Calculated properties

CoGdGe3 (Pmn2_1) by PBEsol (remark: without LO-TO splitting) → highest phonon wavenumber at q = 0 (without LO–TO splitting) 337 1/cm
C5Cl2BrI2N (P21/c) by rVV10 (remark: without LO-TO splitting) → highest phonon wavenumber at q = 0 (without LO–TO splitting) 1450 1/cm